Compound	Space group	System	Theory	Remark	Result
gallium tantalate	Cmmm, no. 65	-	HSE	-	calculated minimum direct energy gap 3.643 eV
SnPb3Ge4	P3m1	-	r²SCAN	-	enthalpy of formation 0.21 eV/atom
SnHfO4	Pmmm, no. 47	-	r²SCAN	-	enthalpy of formation -2.81 eV/atom
Ti2PtPd	Cmmm, no. 65	-	TM	-	electronic DOS in a window of about ±0.2 eV centered on the Fermi energy 1.108 states/eV per atom; average vF 3.618 10⁵ m/s
TiPdNiAl	F-43m, no. 216	-	M06-SX	-	calculated bandgap energy 0.00 eV
Hf2Ti2CN2	Imm2, no. 44	-	r²SCAN	-	bulk resistivity at room temperature 46.6 μΩ·cm
ordered InP0.6As0.4	I-4m2, no. 119	-	GGA-PBEsol	-	atomic volume 26.5 Å³ per atom
KRbCrH5	Pmmm, no. 47	-	GGA-PBEsol	not the ground state	enthalpy of formation -0.11 eV/atom
titanium aluminide	Pnma, no. 62	-	GGA-PBEsol	-	polycrystalline shear wave velocity 4.240 km/s; elastic-constant Debye temperature TD 558.8 K
YNi2Si2	I4/mmm	-2% biaxial strain in the (110) plane	r²SCAN	-	electronic DOS in a window of about ±0.2 eV centered on the Fermi energy 0.552 states/eV per atom; E_strain 9.234 meV/atom; average in-plane stress (σxx + σyy)/2 (tensile > 0) -4.927 GPa
CsKRb2Li4Te4	I4mm, no. 107	ε_biax = +1.5% in the (001) plane	r²SCAN	-	calculated minimum direct energy gap 2.894 eV
CaMg2N2O8	P-3, no. 147	-	GGA-PBEsol	-	atomic volume 11.8 Å³ per atom
TiZn2Si	P4/mmm, no. 123	-	HSE	-	elastic-constant Debye temperature TD 497.9 K
Nb2Ta2CN2	Imm2, no. 44	-	r2SCAN+SOC	-	electronic DOS in a window of about ±0.2 eV centered on the Fermi energy 0.428 states/eV per atom
CdHg2ZnS4	I-42m	-	GGA-PBEsol	-	CBM effective mass 0.05 m0
CaY2SbN	P4/mmm, no. 123	-	r²SCAN	-	calculated bandgap energy 0.00 eV